Calculated properties

Q: What does PBEsol give for BaSrAl2As2 (space group Pm)?
A: The a is 5.355 angstrom, the b is 4.199 angstrom and the c is 7.204 angstrom.

Q: What does r²SCAN give for a substitutional oxygen impurity at the nitrogen site (next to 3 Ge) in ordered Ge<sub>1.5</sub>Si<sub>1.5</sub>N<sub>4</sub> (space group P-6) (x_O = 6.25%)?
A: The a is 7.886 angstrom, the c is 2.995 angstrom, the ⟨d⟩ from the doped site to its 3 NNs is 1.921 angstrom and the volume change per atom is 1.735 %.

Q: What does r²SCAN give for a substitutional bismuth impurity at the germanium site (site 2 of 2) in ordered Ge<sub>0.75</sub>Si<sub>0.25</sub>O<sub>2</sub> (space group C2) (x_Bi = 8.33%)?
A: The a is 7.075 angstrom, the b is 7.008 angstrom, the c is 7.245 angstrom, the ⟨d⟩ from the doped site to its 4 NNs is 2.100 angstrom and the volume change per atom is 2.997 %.

Q: What does r²SCAN give for a substitutional phosphorus impurity at the carbon site in Hf<sub>2</sub>InC MAX phase (1 of 8 replaced)?
A: The a is 3.348 angstrom, the c is 14.77 angstrom, the ⟨d⟩ from the doped site to its 6 NNs is 2.426 angstrom and the volume change per atom is 2.302 %.

Task: estimate the PBE+D3(BJ) result for CdI2-type MgBr<sub>2</sub> (ε<sub>biaxial</sub> = -0.5%, strain plane (0001)).
Answer: a 3.795 angstrom and c 6.287 angstrom
In the lab, unstrained MgBr2 (hexagonal, P-3m1) shows a = 3.818, c = 6.202 Å.

Task: estimate the PBE result for Sn substituting for In in In2MnFeO6 (space group P-6m2) (12.5% Sn) (remark: not the ground state).
Answer: a 3.385 angstrom, c 12.22 angstrom, ⟨d⟩ from the doped site to its 6 NNs 2.130 angstrom and volume change per atom 0.137 %

Q: What does PBE give for Nb2VCN2 (space group I4/mmm)?
A: The a is 3.066 angstrom and the c is 13.35 angstrom.

Q: What does r²SCAN give for Hf substituting for Zr in ZrCuSi2 (space group P4/nmm) (12.5% Hf)?
A: The a is 3.688 angstrom, the c is 9.071 angstrom, the ⟨d⟩ from the doped site to its 12 NNs is 2.858 angstrom and the volume change per atom is -0.336 %.

Q: What does PBEsol give for a substitutional lanthanum impurity at the tantalum site in BaTaO<sub>3</sub> (space group R-3m) (14.3% La doping, -2% biaxial strain in the (111) plane)?
A: The a is 5.650 angstrom, the c is 7.468 angstrom, the ⟨d⟩ from the doped site to its 6 NNs is 2.271 angstrom and the volume change per atom is 3.829 %.

Task: estimate the PBEsol result for Sr<sub>2</sub>ZrNbO<sub>6</sub> (space group P4/m).
Answer: a 5.678 angstrom, c 4.111 angstrom, crystallographic density D<sub>x</sub> 5.706 g/cm3, average nearest-neighbor distance ⟨d<sub>NN</sub>⟩ 2.143 angstrom and average distance from Sr to its 8 nearest neighbors 2.725 angstrom

Task: estimate the r2SCAN+D3(BJ) result for a substitutional tungsten impurity at the molybdenum site (site 2 of 4) in ordered MoS<sub>0.25</sub>Se<sub>1.75</sub> (space group P3m1) (1 of 12 replaced).
Answer: a 3.285 angstrom, c 25.84 angstrom, ⟨d⟩ from the doped site to its 6 NNs 2.523 angstrom and volume change per atom 0.026 %

Q: What does PBE give for a substitutional antimony impurity at the manganese site in Sc<sub>2</sub>MnSe<sub>4</sub> (space group I4<sub>1</sub>/amd) (1 of 4 replaced)?
A: The a is 7.983 angstrom, the c is 11.15 angstrom, the ⟨d⟩ from the doped site to its 4 NNs is 2.737 angstrom and the volume change per atom is 2.604 %.

Q: What does PBE give for ordered Mg<sub>0.5</sub>Zn<sub>0.5</sub>O (space group P3m1)?
A: The a is 3.300 angstrom and the c is 5.208 angstrom.

Q: What does rev-vdW-DF2 give for AlPN<sub>2</sub> (space group C2/m)?
A: The a is 13.81 angstrom, the b is 2.896 angstrom, the c is 5.190 angstrom, the crystallographic density D<sub>x</sub> is 2.875 g/cm3, the average nearest-neighbor distance ⟨d<sub>NN</sub>⟩ is 1.718 angstrom and the conventional-cell β is 106.9 °.

Task: estimate the r²SCAN result for In<sub>6</sub>AsSb<sub>5</sub> (space group P3m1).
Answer: a 4.588 angstrom and c 22.46 angstrom

Task: estimate the r²SCAN result for Pb substituting for Al (site 1 of 4) in GaAl4AsSb4 (space group P1) (1 in 12).
Answer: a 4.361 angstrom, b 6.102 angstrom, c 11.41 angstrom, ⟨d⟩ from the doped site to its 4 NNs 2.897 angstrom and volume change per atom 2.524 %